Simulation summary

Al5Ba2LiMg2N8 [P42/m, #84] by HSE06 hybrid DFT -> total magnetic moment per atom 0.0 μB/atom
PbTiO4 [C2/c] by r2SCAN+rVV10 -> total magnetic moment per atom 0.0 μB/atom
O3PbTi [R-3, #148] by r2SCAN+U+rVV10 -> total magnetic moment per atom 0.0 μB/atom
BaAl3 [Cmcm] by r2SCAN meta-GGA -> total magnetic moment per atom 0.0 μB/atom
Hf3Co4Sb3 [P3m1] by r2SCAN meta-GGA (remark: the magnetic order is undecided) -> total magnetic moment per atom 0.3 μB/atom
LaMg2Zn4 [I4/mmm, #139] by r2SCAN meta-GGA -> total magnetic moment per atom 0.0 μB/atom
CPtZr2 [Cmcm, #63] by DFT (PBEsol) -> total magnetic moment per atom 0.0 μB/atom
Fe9Zn [P4/mmm, #123] by r2SCAN meta-GGA -> total magnetic moment per atom 2.4 μB/atom
CCdN2 [R-3m, #166] by HSE06 hybrid DFT -> total magnetic moment per atom 0.0 μB/atom
S2Ta3 [Aem2, #39] by r2SCAN+rVV10 -> total magnetic moment per atom 0.0 μB/atom
Mg2O7Pa2 [Fd-3m, #227] by r2SCAN meta-GGA -> total magnetic moment per atom 0.0 μB/atom
B4Nb2Pt9 [P4/mmm, #123] by r2SCAN+rVV10 -> total magnetic moment per atom 0.0 μB/atom
In [I-43d, #220] by r2SCAN+rVV10 -> total magnetic moment per atom 0.0 μB/atom
Ag2CrMnSe4 [R3m, #160] by r2SCAN meta-GGA (remark: the magnetic order is undecided) -> total magnetic moment per atom 0.9 μB/atom
AsBrS2Zn4 [I-4, #82] by r2SCAN meta-GGA -> total magnetic moment per atom 0.0 μB/atom
Cl7Mg2Rb3 [I4/mmm, #139] by r2SCAN meta-GGA -> total magnetic moment per atom 0.0 μB/atom
Be3SiPS2Br3 [I212121] by r2SCAN+rVV10 -> total magnetic moment per atom 0.0 μB/atom
CuAu-ordered AlCuSe2 by r2SCAN+rVV10 -> total magnetic moment per atom 0.0 μB/atom
AlGaO6Te [P42nm, #102] by r2SCAN meta-GGA -> total magnetic moment per atom 0.0 μB/atom
AlAsO10Y4 [Cc, #9] by r2SCAN0 -> total magnetic moment per atom 0.0 μB/atom
PdXe35 [P-6m2, #187] by rev-vdW-DF2 -> total magnetic moment per atom 0.0 μB/atom
LiPtZn2 [F-43m, #216] by r2SCAN+rVV10 -> total magnetic moment per atom 0.0 μB/atom
Cs2In5Ni3 [P6/mmm, #191] by r2SCAN+rVV10 -> total magnetic moment per atom 0.0 μB/atom
Ge2Li2Mg3Se8 [P21, #4] by r2SCAN meta-GGA -> total magnetic moment per atom 0.0 μB/atom